{"compound": "rhombohedral Li2TaNbO6", "space_group": "R3, No. 146", "method": "DFT (LDA)", "volume [Å³/atom]": 10.2}
{"compound": "monoclinic CaCdBr4", "space_group": "C2/m, No. 12", "method": "PET-OMat-S+D3(BJ) (machine-learned potential)", "wavenumber of the lowest-lying optical phonon at the Brillouin zone centre (negative if imaginary) [cm-1]": 45.19}